DFT results

SnSr3S4 (Pmm2), at 6 GPa / PET-MAD-S 1.6 (machine-learned potential) / V/N: 24.6 Å³ per atom
Al3B2P3As2 (R3m), +1.5% biaxial strain in the (0001) plane / HSE06 hybrid DFT / V/N: 18.1 Å³ per atom